First-principles data

crystal	space group	method	result
trigonal FeTaCSe2	P3m1, No. 156	r2SCAN+rVV10	enthalpy of formation -0.41 eV/atom
Fr2SeS2	Cmc21	rMS-RPBEl	atomic volume 43.5 Å^3/atom